compound, method, remark, hopping diffusion barrier in the easiest direction [eV]
adsorbed Co monomer on N-modified Cu(100) (¼ ML N), r²SCAN+rVV10, "not checked against measurements; the adatom is metastable, as it's lower once it enters or rearranges the surface; the added element's arrangement is assumed", 0.260
H adatom on Pt(100), PBEsol, the same calculation in r2SCAN+rVV10 missed its lab check on barriers, 0.230
"a single Zn adatom on Ru(0001), with a full layer of H in fcc hollows", r²SCAN+rVV10, this method missed its lab check on barriers, 0.239
Na adatom on Ta(110), r²SCAN+rVV10, this method missed its lab check on barriers, 0.025
"a single Rh adatom on Si(111), with one Cl on each top Si atom", HSE06//r²SCAN+rVV10, "the same calculation in r2SCAN+rVV10 missed its lab check on barriers; the adatom is metastable, as it's lower once it enters or rearranges the surface; it may sink or react before it hops; it lies within the top layers, so is no ordinary adatom; the saddle lies beneath the surface; may depend on the cell and k-mesh", 0.191